Calculated properties

Task: estimate the TPSS result for the magnesium niobium oxide Mg2Nb2O7 (C2/m, #12).
Answer: onset of strong absorption (10 per μm) 4.080 eV, reflectance at 589 nm 12.83 %, refractive index at 589 nm 2.116, extinction coefficient at 589 nm 0.000, refractive index at 193 nm 2.348 and extinction coefficient at 193 nm 0.666

Task: estimate the HSE06 result for Cs1 Ge2 K1 Sb2 (P3m1, #156).
Answer: onset of strong absorption (10 per μm) 1.741 eV, reflectance at 589 nm 36.85 %, refractive index at 589 nm 3.777, extinction coefficient at 589 nm 1.052, refractive index at 193 nm 0.900 and extinction coefficient at 193 nm 1.820

Task: estimate the PBEsol result for the magnesium niobium oxide MgNb2O5 (Cmcm, #63).
Answer: onset of strong absorption (10 per μm) 0.596 eV, reflectance at 589 nm 20.47 %, refractive index at 589 nm 2.356, extinction coefficient at 589 nm 0.766, refractive index at 193 nm 2.097 and extinction coefficient at 193 nm 1.056

Task: estimate the HSE06+D3 result for the vanadium selenide V2Se5 (Pmmn, #59).
Answer: onset of strong absorption (10 per μm) 1.368 eV, reflectance at 589 nm 27.69 %, refractive index at 589 nm 2.921, extinction coefficient at 589 nm 0.885, refractive index at 193 nm 1.278 and extinction coefficient at 193 nm 1.315

Q: What does rSCAN give for BeCd3Se2Te2 (Pmm2)?
A: The onset of strong absorption (10 per μm) is 2.534 eV, the reflectance at 589 nm is 25.03 %, the refractive index at 589 nm is 2.985, the extinction coefficient at 589 nm is 0.217, the refractive index at 193 nm is 1.735 and the extinction coefficient at 193 nm is 2.067.

Q: What does MS0 give for anatase TiO2 (uniaxially strained by -1.5% along [100])?
A: The onset of strong absorption (10 per μm) is 3.479 eV, the reflectance at 589 nm is 19.38 %, the refractive index at 589 nm is 2.572, the extinction coefficient at 589 nm is 0.000, the refractive index at 193 nm is 1.939 and the extinction coefficient at 193 nm is 1.083.
As measured, unstrained TiO2 (anatase, I41/amd) has a refractive index of 2.5 (rounded value).

Task: estimate the r²SCAN result for Ge2 Hf1 O8 Ti1 (I-4, #82) (ε_biax = -0.8% in the (001) plane).
Answer: onset of strong absorption (10 per μm) 3.251 eV, reflectance at 589 nm 16.21 %, refractive index at 589 nm 2.348, extinction coefficient at 589 nm 0.000, refractive index at 193 nm 2.332 and extinction coefficient at 193 nm 1.125

Task: estimate the M11 result for the silver cadmium tin telluride Ag2CdSnTe4 (I-42m, #121) (uniaxially strained by -1% along [001]).
Answer: onset of strong absorption (10 per μm) 4.634 eV, reflectance at 589 nm 16.42 %, refractive index at 589 nm 2.363, extinction coefficient at 589 nm 0.000, refractive index at 193 nm 2.484 and extinction coefficient at 193 nm 0.851

Q: What does PBE0 give for Ba3ZnAs2O (P4/mmm) (at 1 GPa)?
A: The onset of strong absorption (10 per μm) is 2.710 eV, the reflectance at 589 nm is 19.13 %, the refractive index at 589 nm is 2.543, the extinction coefficient at 589 nm is 0.154, the refractive index at 193 nm is 2.008 and the extinction coefficient at 193 nm is 1.680.

Task: estimate the r²SCAN result for MgCoGaO4 (Imma).
Answer: onset of strong absorption (10 per μm) 2.940 eV, reflectance at 589 nm 18.10 %, refractive index at 589 nm 2.455, extinction coefficient at 589 nm 0.233, refractive index at 193 nm 1.267 and extinction coefficient at 193 nm 1.174

Task: estimate the CAM-B3LYP result for ordered Si0.5Ge0.5O2 (I-4, #82).
Answer: onset of strong absorption (10 per μm) 10.86 eV, reflectance at 589 nm 3.086 %, refractive index at 589 nm 1.426, extinction coefficient at 589 nm 0.000, refractive index at 193 nm 1.484 and extinction coefficient at 193 nm 0.000

Task: estimate the PBEsol result for Ge1 N1 O2 Sc1 (Imma, #74) (at the lattice parameters of ScTiNO2).
Answer: onset of strong absorption (10 per μm) 2.456 eV, reflectance at 589 nm 26.32 %, refractive index at 589 nm 3.100, extinction coefficient at 589 nm 0.132, refractive index at 193 nm 1.959 and extinction coefficient at 193 nm 1.617

Q: What does LDA give for Bi1 Br1 Se1 (P3m1, #156)?
A: The onset of strong absorption (10 per μm) is 2.101 eV, the reflectance at 589 nm is 37.39 %, the refractive index at 589 nm is 4.090, the extinction coefficient at 589 nm is 0.471, the refractive index at 193 nm is 0.707 and the extinction coefficient at 193 nm is 1.384.

Q: What does TASK give for As2 O6 Se1 (Ccce, #68)?
A: The onset of strong absorption (10 per μm) is 3.331 eV, the reflectance at 589 nm is 19.83 %, the refractive index at 589 nm is 2.606, the extinction coefficient at 589 nm is 0.009, the refractive index at 193 nm is 2.377 and the extinction coefficient at 193 nm is 1.635.

Task: estimate the r²SCAN result for Sn3PbO8 (Pm) (-1% biaxial strain in the (001) plane).
Answer: onset of strong absorption (10 per μm) 2.748 eV, reflectance at 589 nm 17.38 %, refractive index at 589 nm 2.409, extinction coefficient at 589 nm 0.205, refractive index at 193 nm 1.945 and extinction coefficient at 193 nm 0.698

Task: estimate the Hartree-Fock result for CdHg2Zn3Se6 (Pmm2).
Answer: onset of strong absorption (10 per μm) 7.787 eV, reflectance at 589 nm 10.63 %, refractive index at 589 nm 1.967, extinction coefficient at 589 nm 0.000, refractive index at 193 nm 2.251 and extinction coefficient at 193 nm 0.000

Task: estimate the rev-vdW-DF2 result for the zirconium selenide ZrSe3 (P21/m, #11) (+3% equibiaxial strain in (001), other strain components zero).
Answer: onset of strong absorption (10 per μm) 1.474 eV, reflectance at 589 nm 35.26 %, refractive index at 589 nm 3.734, extinction coefficient at 589 nm 0.813, refractive index at 193 nm 1.066 and extinction coefficient at 193 nm 1.817

Q: What does TASK give for MgPb3S3Se (R3m) (+4.5% biaxial strain in the (0001) plane)?
A: The onset of strong absorption (10 per μm) is 2.983 eV, the reflectance at 589 nm is 28.17 %, the refractive index at 589 nm is 3.262, the extinction coefficient at 589 nm is 0.038, the refractive index at 193 nm is 1.093 and the extinction coefficient at 193 nm is 1.779.

Q: What does r²SCAN give for W2AlInS8 (Cm)?
A: The onset of strong absorption (10 per μm) is 1.193 eV, the reflectance at 589 nm is 41.17 %, the refractive index at 589 nm is 3.299, the extinction coefficient at 589 nm is 1.988, the refractive index at 193 nm is 2.240 and the extinction coefficient at 193 nm is 1.661.

Task: estimate the mBJ result for the strontium bismuth oxide SrBi2O6 (P-31m, #162) (uniaxially strained by +2% along [11-20]).
Answer: onset of strong absorption (10 per μm) 3.189 eV, reflectance at 589 nm 11.95 %, refractive index at 589 nm 2.056, extinction coefficient at 589 nm 0.000, refractive index at 193 nm 1.970 and extinction coefficient at 193 nm 0.729

Q: What does rMGGAC give for C6H12N2O4 (P-1, #2)?
A: The onset of strong absorption (10 per μm) is 4.270 eV, the reflectance at 589 nm is 6.475 %, the refractive index at 589 nm is 1.683, the extinction coefficient at 589 nm is 0.000, the refractive index at 193 nm is 1.625 and the extinction coefficient at 193 nm is 0.005.

Task: estimate the HSE06 result for the gadolinium gallium oxide GdGaO3 (Pm-3m, #221) (at the lattice parameters of LaGaO3) (remark: doubtful: the result may have an error that comes from the set-up or the analysis).
Answer: onset of strong absorption (10 per μm) 5.831 eV, reflectance at 589 nm 11.50 %, refractive index at 589 nm 2.026, refractive index at 193 nm 2.210 and extinction coefficient at 193 nm 0.346

Task: estimate the PBEsol result for the yttrium scandium oxide YScO3 (Pnma, #62) (uniaxially strained by +1% along [100]).
Answer: onset of strong absorption (10 per μm) 4.824 eV, reflectance at 589 nm 15.19 %, refractive index at 589 nm 2.277, extinction coefficient at 589 nm 0.000, refractive index at 193 nm 2.567 and extinction coefficient at 193 nm 1.220

Task: estimate the r²SCAN result for the bismuth fluoride BiF3 (P63/mmc, #194).
Answer: onset of strong absorption (10 per μm) 5.887 eV, reflectance at 589 nm 10.19 %, refractive index at 589 nm 1.938, extinction coefficient at 589 nm 0.000, refractive index at 193 nm 2.812 and extinction coefficient at 193 nm 0.985
Measurements on BiF3 (cubic, Fm-3m) find a refractive index of 1.74 (at 589 nm).

Task: estimate the LAK result for ordered Mg0.5Cd0.5Te (Amm2, #38).
Answer: onset of strong absorption (10 per μm) 2.872 eV, reflectance at 589 nm 22.61 %, refractive index at 589 nm 2.806, extinction coefficient at 589 nm 0.136, refractive index at 193 nm 1.694 and extinction coefficient at 193 nm 2.460

Q: What does evGW@r²SCAN give for AlB4N3P2 (R3m)?
A: The onset of strong absorption (10 per μm) is 5.381 eV, the reflectance at 589 nm is 18.15 %, the refractive index at 589 nm is 2.484, the extinction coefficient at 589 nm is 0.000, the refractive index at 193 nm is 3.396 and the extinction coefficient at 193 nm is 0.663.

Task: estimate the r²SCAN result for the potassium rubidium uranium oxide KRbU2O6 (Fm-3m, #225).
Answer: onset of strong absorption (10 per μm) 3.571 eV, reflectance at 589 nm 14.68 %, refractive index at 589 nm 2.243, extinction coefficient at 589 nm 0.006, refractive index at 193 nm 1.796 and extinction coefficient at 193 nm 1.305

Task: estimate the r²SCAN+D3(BJ) result for SO3 (P21/c) (+4.5% shear strain between [001] and [010]).
Answer: onset of strong absorption (10 per μm) 7.169 eV, reflectance at 589 nm 6.663 %, refractive index at 589 nm 1.696, extinction coefficient at 589 nm 0.000, refractive index at 193 nm 2.012 and extinction coefficient at 193 nm 0.001

Task: estimate the TASK result for Pb3 Se3 Sn1 Te1 (Amm2, #38) (-3% equibiaxial strain in (001), other strain components zero).
Answer: onset of strong absorption (10 per μm) 1.655 eV, reflectance at 589 nm 47.42 %, refractive index at 589 nm 5.054, extinction coefficient at 589 nm 1.343, refractive index at 193 nm 0.732 and extinction coefficient at 193 nm 1.748

Q: What does r²SCAN give for the zinc oxide ZnO (P3m1, #156)?
A: The onset of strong absorption (10 per μm) is 3.030 eV, the reflectance at 589 nm is 12.52 %, the refractive index at 589 nm is 2.039, the extinction coefficient at 589 nm is 0.297, the refractive index at 193 nm is 2.011 and the extinction coefficient at 193 nm is 0.400.
Experimentally, ZnO (zincite, P63mc) has a refractive index of 2.013 (at 589 nm).

Q: What does GW (G0W0@r²SCAN) give for HfZrMo4O16 (C2) (-0.5% biaxial strain in the (001) plane)?
A: The onset of strong absorption (10 per μm) is 4.969 eV, the reflectance at 589 nm is 14.25 %, the refractive index at 589 nm is 2.213, the extinction coefficient at 589 nm is 0.000, the refractive index at 193 nm is 2.729 and the extinction coefficient at 193 nm is 1.429.

Q: What does r²SCAN give for the calcium silver antimonide CaAgSb (Pnma, #62) (ε_biax = +1% in the (001) plane)?
A: The onset of strong absorption (10 per μm) is 1.579 eV, the reflectance at 589 nm is 45.03 %, the refractive index at 589 nm is 4.556, the extinction coefficient at 589 nm is 1.511, the refractive index at 193 nm is 1.313 and the extinction coefficient at 193 nm is 1.686.